sapphire (Al$_{2}$O$_{3}$), ($\mathrm{Ga_{Al}}$ + $\mathrm{F_{O}}$) complex, charge -1, atom: Al with 5 O at 1.81 to 1.99 Å and 1 F at 1.90 Å, 1.9 Å from the defect by HSE06 ΔSCF on r²SCAN geometries (remark: such values missed their lab check, which had only other elements) => binding-energy shift of the Al 2p photoemission peak from its position in the defect-free material 0.11 eV